DFT results

At the r²SCAN level, interstitial C at the asymmetric 70° grain boundary (10 -6 -4 1)/(8 -6 -2 -9) in hcp Ru (site ranked 59 of 94 from the most stable by a learned potential, 0.99 solute atoms per nm²) shows a shortest C-Ru distance of 1.90 Å, a Bader charge of the C solute of -0.68 e and a Voronoi volume of the C solute of 10.4 Å³.